Simulation summary

Task: estimate the DFT-r2SCAN result for an interstitial O2 molecule in amorphous InGaZnO4 of low density (4.75 g/cm³) (at a site beside a void where it rests at charge 0 as a triplet O2 molecule, with O bonded to no metal, and O bonded to no metal) (remark: a learned potential made the glass; not checked against measurements, and a related check on crystals missed; one site in one model; in a larger cell the conduction band may take its electrons).
Answer: transition level below conduction band (0/-2) -0.16 eV and transition level below conduction band (-1/-2) -0.34 eV